formula & symmetry & system & functional & net spin moment of the cell [μB] & largest spin moment on one atom [μB] \\
\hline
ordered Cs₁.₅Na₁.₅As & R3̄m, no. 166 & neutral missing cesium atom (VCs) (13-fold site), 32-atom cell & r2SCAN+D3(BJ) & 1 & 0.136 \\